First-principles data

When Ca2YOsO6 in P21/c is calculated with DFT-r2SCAN, the volume is 12.8 Å^3/atom.